First-principles data

monoclinic Na2PuSbSe4 in P2/m was studied in r2SCAN+rVV10, where its electric field gradient Vzz at Sb equals 2.15 ×10²¹ V/m², its asymmetry parameter of the electric field gradient at Sb equals 0.98, its magnitude of CQ(Sb) equals 28.2 MHz and its highest pure quadrupole resonance frequency of antimony equals 7.49 MHz. Within DFT-r2SCAN, Nd2Mn3Sb4S12 in P-1 is found to have an incompressibility of 42 GPa. Within DFT-HSE06, monoclinic Sm2DyErN4 in P2/m (remark: 4f levels left out) is found to have a calculated minimum direct band gap of 0.73 eV. AuIn6Sn2 in P-62m was studied in DFT-r2SCAN, where its plasma energy ħω_p equals 5.92 eV, its Fermi velocity vF (rms) equals 9.08 ×10⁵ m/s, its λ × ρ0 equals 13.6 ×10⁻¹⁶ Ω m², its smallest principal plasma frequency equals 5.91 eV, its maximum Drude plasma frequency equals 5.94 eV and its resistivity–mean free path product along the best axis equals 13.6 ×10⁻¹⁶ Ω m².